Simulation summary

NaAg2PSe4 (I-42m) by r2SCAN+rVV10 → basal-plane hole effective mass 0.55 m₀, c-axis hole mass mh,c 0.54 m₀
YGa6Al (P4/mmm) by DFT (r2SCAN) → width of the photon-energy range with hyperbolic dispersion 0.00 eV, average interband contribution to Im(ε) in the 800–2500 nm range 98